Calculated properties

## methylated amorphous SiO2 (a model of SiOCH), with 2.8 Si-CH3 and 1.4 OH per nm², carrying the product of O-H* + CoCp(CO)2 → O-Co(CO)2* + CpH, reaction Co(CO)2* + H2 → Co(CO)(H2)* + CO (with the co-reactant's H-H bond parted), 1.45 nm² cell, gas at 10 Pa
transition-state theory on r²SCAN+rVV10 results
remark: not checked against measurements; one patch of a glass that a learned potential made; the products lie above the transition state; the saddle covers only an earlier part of the step; the slab may have a lower form
base-10 logarithm of the Arrhenius A factor for reaction from the adsorbed precursor state in s⁻¹ at 250 °C: 12.7

## molybdenum (110) surface with an ordered (2×1) oxygen adlayer in three-fold hollows at half-monolayer coverage, reaction Hf(NEtMe)4 → Hf(NEtMe)3* + NEtMe* (Hf(NEtMe)4 = tetrakis(ethylmethylamido)hafnium), 1.12 nm² cell
r²SCAN+rVV10 results
remark: not checked against measurements
energy of the adsorbed products relative to the separated reactants: -2.87 eV

## HfO2(-111) (monoclinic, hydroxylated, terminal OH 2.3/nm², bridging OH 2.3/nm²), reaction O-[C3H9Si]* + MoCl5 → O-MoCl4* + [C3H9Si]Cl at a full inhibitor layer of (dimethylamino)trimethylsilane (bound by SiMe3(NMe2) + H* → SiC3H9* + C2H7N; 3.1 per nm²), less one molecule per cell,, 1.31 nm² cell
r²SCAN+rVV10 results
remark: not checked against measurements; other bonds change too; the reference layer relaxed to a lower form
apparent barrier (transition state vs. separated reactants): -0.61 eV
ΔE‡ (from the adsorbed state): 0.79 eV
energy of the adsorbed products relative to the separated reactants: -2.40 eV
ΔE_rxn (separated reactants → separated products): -2.09 eV

## bare W(110), reaction C8H17S* + H2O → OctSH + OH* at a full inhibitor layer of 1-octanethiol (bound by OctSH → C8H17S* + ½ H2; 6.1 per nm²), 1.48 nm² cell
rev-vdW-DF2//r²SCAN+rVV10 results
remark: r2SCAN+rVV10 missed its lab check on layers' densities and losses; a higher saddle may lie on the way; other bonds change too
greatest barrier out of a local minimum on the reaction path: 0.74 eV

## bare (0001) face of ruthenium, reaction Ru(EtCp)2 → C14H17Ru* + H* (by C-H scission; Ru(EtCp)2 = bis(ethylcyclopentadienyl)ruthenium) at a full inhibitor layer of (dimethylamino)dimethyl(3,3,3-trifluoropropyl)silane (bound by SiMe2(C2H4CF3)(NMe2) → SiC7H15NF3* + ½ H2; 1.9 per nm²), 1.57 nm² cell, gas at 10 Pa
transition-state theory on rev-vdW-DF2//r²SCAN+rVV10 results
remark: not checked against measurements; an unconfirmed saddle; assumes that the H is carried off; may include the layer's own decomposition; other bonds change too; the inhibitors move aside, over an unknown barrier; the true top may be higher; with estimated vibrations
log10(r_net / s⁻¹) per site at 150 °C, competing reactions neglected: 4.2
log10(r_net / s⁻¹) per site at 250 °C, competing reactions neglected: 4.1
log10(r_net / s⁻¹) per site at 350 °C, competing reactions neglected: 4.1

## Si(100)-(2×1), with one H on each dimer atom, carrying the product of Si-H* + Ru(dmpd)2 → Si-Ru(dmpd)* + Hdmpd (with further changes of bonds), reaction RuH(dmpd)* + H2 → RuH2* + Hdmpd, 1.18 nm² cell, gas at 10 Pa
transition-state theory on HSE06-D3(BJ)//r²SCAN+rVV10 results
remark: not checked against measurements; a higher saddle may lie on the way; includes a rearrangement of the surface; other bonds change too; the precursor's own reaction is doubtful
activation energy for reaction out of the adsorbed state from the Arrhenius equation at 250 °C: 1.15 eV
common logarithm of the forward reaction rate coefficient (per second, from the adsorbed state) at 250 °C: 3.7
log₁₀ of the forward reaction rate per surface site (s⁻¹) at 250 °C, back reaction ignored: -5.7

## bare (111) face of copper, reaction HfCl4 → HfCl3* + Cl* at a full inhibitor layer of 1,3-diisopropylimidazol-2-ylidene (bound by IiPr → IiPr*; 1.3 per nm²), less one molecule per cell,, 1.48 nm² cell
r²SCAN+rVV10 results
Bader charge of the reacting Cu atom at the transition state: 0.02 e
Bader charge of the reacting Hf atom at the transition state: 2.19 e
Bader charge of the reacting Cl atom at the transition state: -0.60 e

## TiN(100) (clean surface), reaction Ru(cymene)(chd) → Ru(cymene)* + chd* (Ru(cymene)(chd) = (1,3-cyclohexadiene)(p-cymene)ruthenium) at a full inhibitor layer of butanethiol (bound by BuSH → C4H9S* + ½ H2; 5.6 per nm²), 1.78 nm² cell
optB88-vdW//r²SCAN+rVV10 results
remark: not checked against measurements; a structure isn't fully relaxed; a surface atom is drawn up, over an unknown barrier; its electronic state is in doubt; the inhibitors move aside, over an unknown barrier; the reference layer relaxed to a lower form; the top may be a constrained point on the way into the layer
apparent barrier (transition state vs. separated reactants): 8.22 eV